FeRu4In5 (P4/mmm), at 7.5 GPa | PBEsol | ΔV/V_0 -4.009 %
MnFePtNi (P4mm), at 12 GPa | PBEsol (remark: not the ground state; doubtful: the cell's symmetry or starting geometry may have kept it from a lower structure) | ΔV/V_0 -8.882 %
C₁₂H₁₂CrO₆ (R3), at 1.5 GPa | r2SCAN+D3(BJ) (remark: doubtful: two programs disagree under rVV10) | ΔV/V_0 -8.116 %
Be₂Zn₃S₅ (R3m), at 5 GPa | r²SCAN | ΔV/V_0 -5.140 %